{"formula": "cyclo[CH2CH2CHCHCH2CHCHCH]_ads → cyclo[CH2CHCHCH2CHCHCHCH]_ads + H_ads at the rhodium (100) surface", "xc": "RPBE//rev-vdW-DF2", "barrier height from the adsorbed reactant to the transition state [eV]": 0.37}
{"formula": "the reaction HCOOH* → CHOH* + O* on Ru(10-15) precovered with 1.2 chd per nm²", "case": "1.69 nm² cell, chd: 1,3-cyclohexadiene", "xc": "RPBE//rev-vdW-DF2", "barrier height from the adsorbed reactant to the transition state [eV]": 0.69, "E_a of the reverse step, with the products adsorbed apart as the reference [eV]": 1.51}